crystal; symmetry; system; theory; result
Ba6PtAs2; C2/m, no. 12; -; r2SCAN+rVV10; resistivity–mean free path product along the worst axis 245 ×10⁻¹⁶ Ω m²
scheelite LiYF4; -; electron transport; HSE06 with spin–orbit coupling; "thermopower S with 1e+18 carriers/cm³ at 600 K -626 μV/K; thermopower S with 1e+19 carriers/cm³ at 600 K -430 μV/K; thermopower S with 1e+20 carriers/cm³ at 600 K -248 μV/K; thermopower S with 1e+21 carriers/cm³ at 600 K -125 μV/K"
Rh2Pt8Sb; C2/m, no. 12; -; r2SCAN; asymmetry parameter η of the Rh EFG tensor 0.15
NiC2N4H2; Pnnm, no. 58; at a temperature of 300 K; r2SCAN; "v_median of heat carriers along the axis of largest κ 3.4 km/s; median lifetime of phonons carrying heat along the best-conducting direction 5.7 ps"